Calculated properties

Within vdW-DF-cx, a neutral vacant Ti site (site 2 of 2) in ordered Hf₀.₂₅Ti₀.₇₅Si₂ (space group C222, no. 21) (supercell size: 36 atoms, reference: pure elements) (remark: doubtful: it includes the strain energy of another functional's geometry) is found to have a formation energy of 4.08 eV. Within GGA-PBE, the neutral Se self-interstitial in ordered Mg₀.₅Zn₀.₅Se (space group R3̄m, no. 166) (supercell size: 28 atoms, reference: pure elements) (remark: doubtful: it includes the strain energy of another functional's geometry) is found to have a formation energy of 1.91 eV. Within GGA-PBEsol, a neutral vacant W site in hexagonal tungsten carbide (space group P6̄m2, no. 187) (supercell size: 36 atoms, chemical potential limit: C-rich) is found to have a formation energy of 6.34 eV. A neutral vacant N site in zirconium nitride (ZrN) (space group P6₃/mmc, no. 194) (supercell size: 36 atoms, chemical potential limit: Zr-rich) was studied in GGA-PBE, where its formation energy equals -0.22 eV. Within PET-MAD-S 1.6 (machine-learned potential), a neutral vacant Mo site in MoNbHf₂N₄ (space group P6̄m2, no. 187) (supercell size: 32 atoms, reference: pure elements) is found to have a formation energy of -0.06 eV. Within GGA-PBE, a neutral Sb vacancy in CuAu-ordered Ga2AsSb (space group P-4m2) (32-atom cell, from the pure elements) is found to have a formation energy of 2.32 eV. Neutral Te on the S site (3-fold site) in BiSb₃S₂Te₄ (space group P1, no. 1) (supercell size: 30 atoms, reference: pure elements) was studied in DFT-LDA, where its formation energy equals 0.34 eV. Neutral Pd on the Pt site (site 2 of 2) in NiPd₂PtSi₄ (space group Pm, no. 6) (supercell size: 32 atoms, reference: pure elements) was studied in r²SCAN (remark: doubtful: it includes the strain energy of another functional's geometry), where its formation energy equals 0.38 eV. A neutral Cu interstitial in ordered Sn₀.₂₅Si₀.₇₅ (space group R3m, no. 160) (supercell size: 28 atoms, chemical potential limit: Si-rich) was studied in MACE-MPA-0 (machine-learned potential), where its formation energy equals 0.76 eV. A neutral vacant Ga site in ordered In₀.₅Ga₀.₂₅Al₀.₂₅N (space group Pm, no. 6) (supercell size: 32 atoms, reference: pure elements) was studied in SevenNet-l3i5 (machine-learned potential), where its formation energy equals 6.71 eV. Within GGA-PBEsol, a neutral Te vacancy (site 2 of 3) in a sheet of Hf3SSe2Te3 (27-atom cell, from the pure elements) (remark: doubtful: it includes the strain energy of another functional's geometry) is found to have a formation energy of 2.47 eV. A neutral S vacancy (site 4 of 4) in HfZrS4 (space group P-3m1) (36-atom cell, from the pure elements) was studied in PET-OMat-S+D3(BJ) (machine-learned potential), where its formation energy equals 3.73 eV. The neutral S self-interstitial in ZnCd₂SSe₂ (space group I4̄m2, no. 119) (supercell size: 30 atoms, reference: pure elements) was studied in PET-MAD-S 1.6 (machine-learned potential), where its formation energy equals 1.27 eV. A neutral O interstitial in alpha-germanium nitride (supercell size: 28 atoms, chemical potential limit: N-rich) was studied in GGA-PBE, where its formation energy equals 1.08 eV. Within GGA-PBE, a neutral vacant N site (next to 6 Sc) in ordered Sc₀.₅In₀.₅N (space group R3̄m, no. 166) (supercell size: 32 atoms, reference: pure elements) is found to have a formation energy of 3.91 eV. Within r²SCAN, a neutral vacant O site (next to 2 Ga, 1 Mg and 1 Sc) in GaScMgO₄ (space group Imma, no. 74) (supercell size: 28 atoms, reference: pure elements) is found to have a formation energy of 5.98 eV. A neutral vacant Ge site (next to 1 Ge and 3 Si) in ordered Si₀.₅Ge₀.₅ (space group P3̄m1, no. 164) (Si-rich chemical potentials, 32 atoms per supercell, biaxial ε_∥ = -1.2% in (0001)) was studied in optB88-vdW (remark: doubtful: it includes the strain energy of another functional's geometry), where its formation energy equals 2.35 eV. A neutral vacant Se site in cadmoselite (cadmium selenide) (supercell size: 36 atoms, chemical potential limit: Cd-rich) was studied in GGA-PBEsol, where its formation energy equals 1.51 eV. Within r²SCAN, a neutral vacant Hf site in TaHfSi₂ (space group P4/mmm, no. 123) (supercell size: 32 atoms, reference: pure elements) is found to have a formation energy of 3.04 eV. Neutral Li on the Mn site in lithium manganese(III) oxide (LiMnO₂) (space group P2/c, no. 13) (supercell size: 32 atoms, reference: pure elements) was studied in GGA-PBE, where its formation energy equals 0.01 eV. A neutral vacant Ti site in AlTi₂N (space group Cmcm, no. 63) (-0.5% biaxial strain in the (101̄0) plane of the ordered structure, 32-atom supercell, referenced to the pure elements) was studied in PET-OMAD-S (machine-learned potential), where its formation energy equals 3.56 eV. Within MACE-MPA-0 (machine-learned potential), neutral P on the In site (next to 4 P) in In₃P₂Sb (space group P3m1, no. 156) (supercell size: 24 atoms, reference: pure elements) is found to have a formation energy of 1.74 eV. Within DFT-LDA, the neutral Zn self-interstitial in ordered Cd₀.₅Zn₀.₅S (space group P3m1, no. 156) (supercell size: 36 atoms, reference: pure elements) (remark: doubtful: it includes the strain energy of another functional's geometry) is found to have a formation energy of 2.17 eV. A neutral vacant O site in double perovskite WCoBa₂O₆ (supercell size: 30 atoms, reference: pure elements) was studied in GGA-PBEsol, where its formation energy equals 4.39 eV.